First-principles data

[r2SCAN on HSE06 geometries] wurtzite AlN (space group P63mc), Li on Al's site next to Zn on Al's site, charge -1, spin 1, about Cs symmetry, nucleus: Al with 4 N at 1.86 to 1.91 Å, 4.63 Å from the atom with the most spin, mean of 4 alike (remark: the isotropic part lacks core polarization): ²⁷Al Fermi contact coupling A_iso = -13.8 MHz, ²⁷Al dipolar hyperfine coupling b (A_∥ = a_iso + 2b) = 0.41 MHz